Computed values

According to r2SCAN+rVV10, C14H11Cl2N [P21] has a heat of formation of 0.0 eV atom⁻¹.
According to DFT-r2SCAN, NbFeAl [Imma] has a ⟨q_Bader⟩(Nb) of 0.61 e, a ⟨q_Bader⟩(Fe) of -1.58 e and a ⟨q_Bader⟩(Al) of 0.97 e.
At the DFT-r2SCAN level, monoclinic Y₄Ir₂InGe₄ [C2/m] shows an absorptive part ε2 of the interband dielectric function averaged from 800 to 2500 nm of 25.
At the r2SCAN+U+rVV10 shifted to the HSE06 gap level, orthorhombic Cs₂RbTiBr₆ [Pmmn] shows a calculated energy difference ΔE (absorption onset minus band gap) of 0.31 eV, an optical absorption edge at 10 μm⁻¹ (direct transitions only) of 4.25 eV, an α_dir(589 nm) of 0.00 per μm and an ideal PCE at 0.5 μm absorber thickness (direct transitions only) of 1.2 %.